DFT results

We ran AM05 on NaGeAs (P63mc) (remark: doubtful: the gap is so narrow that the bands may be inverted) and found that its hole effective mass (harmonic mean over directions) is 0.366 m0.